DFT results

Ba3SrNb2O9 (space group P-3m1), +2.4% biaxial strain in the (0001) plane | DFT-r2SCAN | strain-induced change in total energy 10.22 meV per atom | mean in-plane stress (negative in compression) 4.328 GPa